Computed values

crystal & space group & system & functional & lowest zone-center optical phonon frequency (negative if imaginary) [1/cm] \\
\hline
cassiterite (SnO$_{2}$) & - & -1.2% biaxial strain in the (110) plane & rigid-ion Morse (force field) & 161.5 \\
tetragonal ordered PbHf$_{0.5}$Ti$_{0.5}$O$_{3}$ & P4mm & - & SevenNet-l3i5 (machine-learned potential) & -64.89 \\
wurtzite InSb & P63mc & +1% biaxial strain in the (0001) plane & DFT-r2SCAN & 32.39 \\
tetragonal Bi$_{4}$P & I4/mmm & - & PBE+D3 & 26.56 \\
hexagonal SnRu$_{3}$YSi & P-6m2 & - & DFT-PBE & -97.25 \\
Co2Cu3 & R-3m & - & SevenNet-l3i5 (machine-learned potential) & 55.82 \\
Be2Ge & Fm-3m & +0.75% biaxial strain in the (110) plane & DFT-PBEsol & 354.6 \\
rhombohedral ordered CdSe$_{0.5}$Te$_{0.5}$ & R3m & +2% biaxial strain in the (0001) plane, other dimensions held & PET-OMAD-S (machine-learned potential) & 30.73 \\